According to r²SCAN+D3(BJ)-ATM, ZrAuCl6 in P-1 (-2% biaxial strain in the (010) plane) has a density of states within about 0.2 eV of the Fermi level of 0.570 states/eV per atom, an energy relative to the unstrained cell of 4.702 meV/atom and a mean in-plane stress, positive in tension of -1.519 GPa.

According to r²SCAN+rVV10, the strontium platinum germanide SrPtGe₃ in I4mm has a density of states within about 0.2 eV of the Fermi level of 0.309 states/eV per atom.

At the LDA (VWN) level, the thallium iridium telluride TlIrTe₂ in P-3m1 shows a density of states within about 0.2 eV of the Fermi level of 0.306 states/eV per atom and a mean Fermi velocity of 4.301 10⁵ m/s.

According to HSE12, the ruthenium aluminum silicide Ru₃Al₂Si in P4/mmm (using the Co₃Al₂Si cell parameters) has a density of states within about 0.2 eV of the Fermi level of 0.259 states/eV per atom.

At the PBEsol level, Sb in I4/mmm (remark: doubtful: it relaxed to a cell whose proportions differ from the given one's by over 8%) shows a density of states within about 0.2 eV of the Fermi level of 0.669 states/eV per atom and a mean Fermi velocity of 14.04 10⁵ m/s.

At the BLYP level, PdAuNiSn₂ intermetallic in P3m1 (-0.5% equibiaxial strain in (10-10)) shows a density of states within about 0.2 eV of the Fermi level of 0.411 states/eV per atom.

At the MS2 level, Ti₂RuAl₅ intermetallic in Cmmm shows a density of states within about 0.2 eV of the Fermi level of 0.626 states/eV per atom.

At the LDA level, ilmenite-type MnSnO₃ (remark: not the ground state) shows a density of states within about 0.2 eV of the Fermi level of 0.311 states/eV per atom, a spin polarisation near the Fermi level of 99.98 % and a largest spin moment on one atom of 4.422 μB.